Simulation summary

Crystal & System & Functional & Remark & O 1s core ionization energy (relative to the vacuum level of the surface with no adsorbate, calibrated using one experimental peak) [eV] & O 1s relative binding energy (substrate line set to zero) [eV] & Initial-state contribution to the substrate-referenced oxygen 1s binding-energy shift [eV] & O 1s final-state shift vs. the substrate line [eV] \\
\hline
low-cristobalite SiO$_{2}$ (101) facet terminated by single silanols at 4.9/nm² & surface O atom (bonded to Si, and to In of the adsorbate; 0.5 Å below the adsorbate-free surface's top heavy atom) beside the adsorbed product of the step In-O-H* + Hf(NMe2)4 → In-O-Hf(NMe2)3* + HNMe2 (earlier: InMe3 binds at O-H and loses Me as CH4, then H2O replaces the grafted group's Me with OH, releasing CH4 (twice)), surface coverage 0.61 nm⁻² & r2SCAN ΔSCF on r2SCAN+rVV10 geometries & its lab check passed, but had no case like this; the product may have lower forms & 536.33 & -1.64 & -0.96 & -0.68 \\